## diamond cubic Si (Fd-3m), Ga on Si's site next to Sn on Si's site, charge 0, spin 1/2, about C3v symmetry, nucleus: Si with 4 Si at 2.35 to 2.36 Å, 5.97 Å from the atom with the most spin, mean of 3 alike
PBEsol on HSE06 geometries results
remark: probably depends on the cell's size; the isotropic part lacks core polarization
²⁹Si Fermi contact term: -6.05 MHz
²⁹Si anisotropic hyperfine parameter b (with A∥ = a + 2b): -3.48 MHz

## β-Si3N4, C-for-Si substitution, charge +1, spin 1/2, about Cs symmetry, nucleus: Si with 4 N at 1.72 to 1.73 Å, 1.72 Å from the atom with the most spin
DFT-HSE06 results
remark: the isotropic part lacks core polarization
²⁹Si Fermi contact term: 30.4 MHz
²⁹Si anisotropic hyperfine parameter b (with A∥ = a + 2b): 0.69 MHz

## 4H-SiC, H-Cl pair (H(i)–Cl(C)), 4H polytype, charge +1, spin 1/2, on the quasi-cubic site of C, about C1 symmetry, nucleus: Si with 4 C at 1.87 to 1.90 Å, 3.31 Å from the atom with the most spin
DFT-HSE06 results
remark: the isotropic part lacks core polarization
²⁹Si Fermi contact term: -61.3 MHz
²⁹Si anisotropic hyperfine parameter b (with A∥ = a + 2b): -2.60 MHz

## sinoite (Si2N2O), Si vacancy, charge -1, spin 1/2, about C1 symmetry, nucleus: Si with 1 O at 1.63 Å and 3 N at 1.71 to 1.74 Å, 1.71 Å from the atom with the most spin, the lower in isotropic coupling's size of 2 such
PBEsol on HSE06 geometries results
remark: this charge is never the stable one; the isotropic part lacks core polarization
²⁹Si Fermi contact term: 23.9 MHz
²⁹Si anisotropic hyperfine parameter b (with A∥ = a + 2b): -1.34 MHz